Simulation summary

MgLaAuP2 [P3m1]; DFT-PBEsol; atomic volume: 21.0 Å^3/atom
TiGeSi [Cmmm, orthorhombic]; HISS+SOC; atomic volume: 14.7 Å^3/atom
V2CGe [P6_3/mmc, hexagonal], at 6 GPa; DFT-PBEsol; atomic volume: 11.2 Å^3/atom
Sc2RuPt [P4/mmm, tetragonal], +1% (100) biaxial strain; PET-OMAD-S (machine-learned potential); atomic volume: 16.6 Å^3/atom
BeCu2SiTe4 [I-42m, tetragonal]; DFT-PBEsol; atomic volume: 24.5 Å^3/atom
ScAgSSe [Cm, monoclinic]; DFT-PBEsol; atomic volume: 19.8 Å^3/atom
Pd3PtSn4 [Pm, monoclinic]; DFT (r2SCAN); atomic volume: 19.5 Å^3/atom
Ta2CrMn2Re [C2/m, monoclinic]; DFT-PBEsol; atomic volume: 13.8 Å^3/atom
KRb3Mg4Bi4 [I4mm, tetragonal]; DFT (r2SCAN); atomic volume: 35.5 Å^3/atom
YRhIn2 [Cmcm], +1.6% biaxial strain in the (100) plane; DFT (r2SCAN); atomic volume: 21.9 Å^3/atom
Ta3Te [Pm-3n, cubic]; DFT (LDA); atomic volume: 17.5 Å^3/atom
CsBe4P3 [P4/mmm, tetragonal], at 8 GPa; DFT-PBEsol; atomic volume: 14.8 Å^3/atom
Ta3Ru [Pm-3n, cubic]; DFT (LDA); atomic volume: 16.3 Å^3/atom
Rb2CaF4 [I4/mmm, tetragonal]; hybrid DFT (HSE06); atomic volume: 20.1 Å^3/atom
CsCa4P2As [P4/mmm, tetragonal]; PET-MAD-S 1.6 (machine-learned potential); atomic volume: 34.4 Å^3/atom
B2AsP [P3m1, trigonal], (3+3) SL; DFT (r2SCAN); atomic volume: 12.7 Å^3/atom